Calculated properties

At the rev-vdW-DF2 level, the (11-20) surface of SiGe in P3m1 (4.0 Å film, hydrogen-capped) shows an electron affinity χ of 3.00 eV.